DFT-PBE run on Ba1 Pb1 Y1 [I4/mmm, #139] finished: density = 6.22 g/cm³, energy above competing phases = 36 meV/atom, cohesive energy = 3.51 eV/atom, states at Fermi level = 0.36 per eV per atom
r2SCAN+rVV10 run on lithium bismuthate [C2/m, #12] finished: density = 6.89 g/cm³, energy above competing phases = 69 meV/atom, cohesive energy = 3.87 eV/atom
DFT-r2SCAN run on Cl16 F16 K7 Li1 Sc8 [Fmm2, #42] finished: density = 2.38 g/cm³, energy above competing phases = 13 meV/atom, cohesive energy = 4.74 eV/atom
DFT-r2SCAN run on As6 Ni7 Pb4 [R-3m, #166] finished: density = 9.20 g/cm³, energy above competing phases = 39 meV/atom, cohesive energy = 3.79 eV/atom, states at Fermi level = 0.50 per eV per atom
DFT-PBE run on BaIr4B4 [P42/n] finished: density = 12.89 g/cm³, energy above competing phases = -12 meV/atom, cohesive energy = 6.64 eV/atom, states at Fermi level = 0.52 per eV per atom
r2SCAN+D4 run on Al1 Ge1 Se1 [R-3m, #166] finished: density = 4.07 g/cm³
DFT-r2SCAN run on Ge1 Ni1 Yb1 [Pnma, #62] finished: density = 9.81 g/cm³, energy above competing phases = -29 meV/atom, cohesive energy = 4.22 eV/atom, states at Fermi level = 1.08 per eV per atom
DFT-r2SCAN run on Ge3 Nb3 V2 [P6_3/mcm, #193] finished: density = 8.05 g/cm³, energy above competing phases = 24 meV/atom, cohesive energy = 5.53 eV/atom, states at Fermi level = 0.59 per eV per atom
DFT-r2SCAN run on Ca1 Si1 Zn1 [P-6m2, #187] finished: density = 3.46 g/cm³, energy above competing phases = 41 meV/atom, cohesive energy = 3.23 eV/atom, states at Fermi level = 0.36 per eV per atom
DFT-r2SCAN run on Ga1 Sn1 Zr1 [I4/mmm, #139] finished: density = 7.26 g/cm³, cohesive energy = 4.33 eV/atom, states at Fermi level = 0.478 per eV per atom
r2SCAN+rVV10 run on lithium strontium hexafluoroaluminate [P-31c, #163] finished: density = 3.48 g/cm³, energy above competing phases = 7 meV/atom, cohesive energy = 5.30 eV/atom; vs experiment: density 3.45 g/cm³ (trigonal, 300 K)
DFT-r2SCAN run on B2 H12 Sr3 [C2/m, #12] finished: density = 2.60 g/cm³, energy above competing phases = 1 meV/atom, cohesive energy = 3.20 eV/atom
r2SCAN+rVV10 run on As2 Ba1 Ni1 Ru1 [P4/nmm, #129] finished: density = 7.23 g/cm³, energy above competing phases = 6 meV/atom, cohesive energy = 4.77 eV/atom, states at Fermi level = 0.65 per eV per atom
DFT-r2SCAN run on Hf4 Na1 P5 [I4/m, #87] finished: density = 8.04 g/cm³, energy above competing phases = 24 meV/atom, cohesive energy = 5.57 eV/atom, states at Fermi level = 0.27 per eV per atom
DFT-PBE run on Au2 Ba2 Cs1 Pt1 [Cmcm, #63] finished: density = 7.85 g/cm³, energy above competing phases = 66 meV/atom, cohesive energy = 3.27 eV/atom, states at Fermi level = 0.47 per eV per atom
r2SCAN+rVV10 run on C2 K1 Te2 Th2 [C2/m, #12] finished: density = 7.03 g/cm³, energy above competing phases = 8 meV/atom, cohesive energy = 5.92 eV/atom, states at Fermi level = 0.22 per eV per atom
r2SCAN+rVV10 run on TlAlF6 [P21/c] finished: density = 5.64 g/cm³, energy above competing phases = 47 meV/atom, cohesive energy = 4.37 eV/atom
DFT-r2SCAN run on CdZrF6 [R-3] finished: density = 3.81 g/cm³, energy above competing phases = 36 meV/atom, cohesive energy = 4.92 eV/atom
DFT-r2SCAN run on scheelite-type SrMoO4 [I41/a] finished: density = 4.69 g/cm³, energy above competing phases = -256 meV/atom, cohesive energy = 5.90 eV/atom; vs experiment: density 4.662 g/cm³ (298 K)
r2SCAN+rVV10 run on cadmium oxyorthosilicate [P4/nmm, #129] finished: density = 6.42 g/cm³, energy above competing phases = 4 meV/atom, cohesive energy = 4.50 eV/atom
DFT-r2SCAN run on Ba1 La2 O5 Pd1 [P4/mbm, #127] finished: density = 7.09 g/cm³, energy above competing phases = -27 meV/atom, cohesive energy = 6.03 eV/atom
DFT-r2SCAN run on Ba2 Cs2 Te3 [I2_13, #199] finished: density = 4.90 g/cm³, energy above competing phases = 72 meV/atom, cohesive energy = 3.42 eV/atom
r2SCAN+rVV10 run on Ca3TlN [Pm-3m] finished: density = 4.79 g/cm³, energy above competing phases = 25 meV/atom, cohesive energy = 3.55 eV/atom, states at Fermi level = 0.55 per eV per atom
r2SCAN+rVV10 run on As2 Ba1 Na2 Sr1 [P4/nmm, #129] finished: density = 4.10 g/cm³, energy above competing phases = 31 meV/atom, cohesive energy = 3.14 eV/atom